Calculated properties

| Compound | Symmetry | Theory | Remark | Alloy formation enthalpy from the F-43m parent compounds SiGe and SiC [meV per atom] |
|---|---|---|---|---|
| Si2GeC | P-4m2 | DFT (r2SCAN) | doubtful: it includes the strain energy of another functional's geometry | 456.7 |